DFT results

1. amorphous Si3N4 with 4.3 NH2 and 4.3 NH per nm², reaction NH2* + EtSH → SEt* + NH3 (EtSH = ethanethiol), 1.16 nm² cell, gas at 10 Pa: transition-state theory on ωB97M-V//r2SCAN+rVV10 (remark: r2SCAN+rVV10 missed its lab check on sticking probabilities; its edge-sharing tetrahedra may be unusually reactive; one patch of a glass that a learned potential made; the slab has a lower form) Ea(from adsorbed state, 250 °C) in the Arrhenius rate law 1.18 eV, log10 of the first-order rate constant for reaction of the adsorbed species, in s⁻¹, at 250 °C 0.4, log10 of the backward rate constant (s⁻¹) at 250 °C 0.0, base-10 logarithm of the reactive sticking coefficient, 250 °C -10.9
2. bare Mo(110), reaction MoOF4 → MoOF3* + F* at a full inhibitor layer of (dimethylamino)trimethylsilane (bound by SiMe3(NMe2) → SiC5H14N* + ½ H2; 2.0 per nm²), 1.54 nm² cell, gas at 10 Pa: transition-state theory on optB88-vdW//r2SCAN+rVV10 (remark: not checked against measurements; the inhibitors move aside, over an unknown barrier; with estimated vibrations) Ea(from adsorbed state, 400 °C) in the Arrhenius rate law 0.13 eV, log10 of the first-order rate constant for reaction of the adsorbed species, in s⁻¹, at 400 °C 12.3, log10 of the backward rate constant (s⁻¹) at 400 °C 12.2, log₁₀ of the forward reaction rate per surface site (s⁻¹) at 400 °C, back reaction ignored 4.2
3. amorphous HfO2 with 6.7 OH per nm², reaction OH* + AcOH → OAc* + H2O (AcOH = acetic acid), 1.19 nm² cell, gas at 10 Pa: transition-state theory on rev-vdW-DF2//r2SCAN+rVV10 (remark: this method missed its lab check on sticking probabilities; one patch of a glass that a learned potential made; with estimated vibrations) Ea(from adsorbed state, 250 °C) in the Arrhenius rate law 0.20 eV, log10 of the first-order rate constant for reaction of the adsorbed species, in s⁻¹, at 250 °C 11.3, base-10 logarithm of the reactive sticking coefficient, 250 °C 0.0
4. amorphous SiO2 with 4.1 OH per nm², reaction Mo(CO)6 → Mo(CO)5* + CO at a full inhibitor layer of acetic acid (bound by AcOH + OH* → C2H3O2* + H2O; 3.4 per nm²), less one molecule per cell,, 1.45 nm² cell, gas at 10 Pa: transition-state theory on rev-vdW-DF2//r2SCAN+rVV10 (remark: not checked against measurements; one patch of a glass that a learned potential made; the slab has a lower form; with estimated vibrations) Ea(from adsorbed state, 250 °C) in the Arrhenius rate law 1.41 eV, log10 of the first-order rate constant for reaction of the adsorbed species, in s⁻¹, at 250 °C -0.4, log10 of the backward rate constant (s⁻¹) at 250 °C 9.9, Ea,des of the gaseous product at 250 °C (Arrhenius) 0.07 eV, lg(k_des/s⁻¹) for gaseous product desorption, T = 250 °C 12.8, base-10 logarithm of the reactive sticking coefficient, 250 °C -13.1
5. bare W(110), reaction Hf(OtBu)4 → C16H35HfO4* + H* (by C-H scission; Hf(OtBu)4 = tetrakis(tert-butoxo)hafnium) at a full inhibitor layer of butanal (bound by butanal → C4H7O* + ½ H2; 4.0 per nm²), 1.48 nm² cell, gas at 10 Pa: transition-state theory on optB88-vdW//r2SCAN+rVV10 (remark: not checked against measurements; with estimated vibrations) Ea(from adsorbed state, 250 °C) in the Arrhenius rate law 2.49 eV, log10 of the first-order rate constant for reaction of the adsorbed species, in s⁻¹, at 250 °C -14.2, log10 of the backward rate constant (s⁻¹) at 250 °C 7.1, base-10 logarithm of the reactive sticking coefficient, 250 °C -26.1
6. clean (100)-oriented TiN surface, reaction [C4H7O]* + Ru(chd)(CO)3 → [C4H7O]Ru(chd)(CO)2* + CO (Ru(chd)(CO)3 = tricarbonyl(1,3-cyclohexadiene)ruthenium) at a full inhibitor layer of butanal (bound by butanal → C4H7O* + ½ H2; 5.6 per nm²), surface cell area 1.78 nm², p = 10 Pa: transition-state theory on r2SCAN+rVV10 (remark: not checked against measurements; from a constrained structure, not a true saddle; its electronic state is in doubt; with estimated vibrations) Ea(from adsorbed state, 250 °C) in the Arrhenius rate law 4.82 eV, log10 of the prefactor of the reaction from the adsorbed state in s⁻¹ at 250 °C 11.3, log10 of the first-order rate constant for reaction of the adsorbed species, in s⁻¹, at 250 °C -35.1
7. amorphous InGaZnO4 with 6.9 OH/nm², reaction HfCl4 → HfCl3* + Cl*, surface cell area 1.16 nm², p = 10 Pa: transition-state theory on optB88-vdW//r2SCAN+rVV10 (remark: r2SCAN+rVV10 missed its lab check on sticking probabilities; a lower path may exist; an unconfirmed saddle; includes a rearrangement of the surface; one patch of a glass that a learned potential made; other bonds change too; the adsorbed molecule has a nearly broken bond; the slab has a lower form; with estimated vibrations) Ea(from adsorbed state, 250 °C) in the Arrhenius rate law 1.34 eV, log10 of the first-order rate constant for reaction of the adsorbed species, in s⁻¹, at 250 °C -0.1, log₁₀ of the forward reaction rate per surface site (s⁻¹) at 250 °C, back reaction ignored -0.1
8. amorphous Al2O3 with 7.2 OH per nm², reaction O-H* + CoCp(CO)2 → O-Co(CO)2* + CpH (CoCp(CO)2 = dicarbonyl(cyclopentadienyl)cobalt), 1.11 nm² cell, gas at 10 Pa: transition-state theory on optB88-vdW//r2SCAN+rVV10 (remark: r2SCAN+rVV10 missed its lab check on sticking probabilities; includes a surface proton's move; one patch of a glass that a learned potential made; the slab has a lower form) Ea(from adsorbed state, 250 °C) in the Arrhenius rate law 1.15 eV, log10 of the first-order rate constant for reaction of the adsorbed species, in s⁻¹, at 250 °C 1.8
9. clean Cu(100), reaction H2 → H* + H*, surface cell area 1.01 nm², p = 10 Pa: transition-state theory on r2SCAN+rVV10 (remark: this method missed its lab check on barriers) Ea(from adsorbed state, 250 °C) in the Arrhenius rate law 0.21 eV, log10 of the prefactor of the reaction from the adsorbed state in s⁻¹ at 250 °C 12.0, log10 of the first-order rate constant for reaction of the adsorbed species, in s⁻¹, at 250 °C 10.0, log10 of the backward rate constant (s⁻¹) at 250 °C 4.1, base-10 logarithm of the reactive sticking coefficient, 250 °C -3.9
10. bare Ru(0001), reaction Ti(NMe2)4 → C8H23N4Ti* + H* (by C-H scission; Ti(NMe2)4 = tetrakis(dimethylamido)titanium), 1.01 nm² cell, gas at 10 Pa: transition-state theory on rev-vdW-DF2//r2SCAN+rVV10 (remark: this method missed its lab check on sticking probabilities; crowded by its periodic images) Ea(from adsorbed state, 250 °C) in the Arrhenius rate law 0.27 eV, log10 of the first-order rate constant for reaction of the adsorbed species, in s⁻¹, at 250 °C 10.5, log10 of the backward rate constant (s⁻¹) at 250 °C 4.1, base-10 logarithm of the reactive sticking coefficient, 250 °C 0.0
11. H-terminated Si(100)-(2×1), one H per surface dimer atom, reaction [C4H9O3P]H* + Ru(EtCp)2 → [C4H9O3P]Ru(EtCp)* + EtCpH (Ru(EtCp)2 = bis(ethylcyclopentadienyl)ruthenium) at a full inhibitor layer of butylphosphonic acid (bound by BuPO3H2 + H* → PC4H10O3* + H2; 5.1 per nm²), less one molecule per cell,, surface cell area 1.18 nm², p = 10 Pa: transition-state theory on HSE06-D3(BJ)//r2SCAN+rVV10 (remark: not checked against measurements; a higher saddle may lie on the way; with estimated vibrations) Ea(from adsorbed state, 250 °C) in the Arrhenius rate law 4.35 eV, log10 of the first-order rate constant for reaction of the adsorbed species, in s⁻¹, at 250 °C -30.8, log10 of the backward rate constant (s⁻¹) at 250 °C -1.2, base-10 logarithm of the reactive sticking coefficient, 250 °C -43.0
12. clean Pt(111), reaction hexyne → C6H9* + H* (by C-H scission; hexyne = 3-hexyne), surface cell area 1.07 nm², p = 10 Pa: transition-state theory on optB88-vdW//r2SCAN+rVV10 (remark: r2SCAN+rVV10 missed its lab check on sticking probabilities; its electronic state is in doubt) Ea(from adsorbed state, 250 °C) in the Arrhenius rate law 0.89 eV, log10 of the first-order rate constant for reaction of the adsorbed species, in s⁻¹, at 250 °C 4.1, log10 of the backward rate constant (s⁻¹) at 250 °C 5.3, base-10 logarithm of the reactive sticking coefficient, 250 °C 0.0